According to DFT (PBEsol), Hf2TiSiO8 in P2 has a volume of 12 Å³/atom.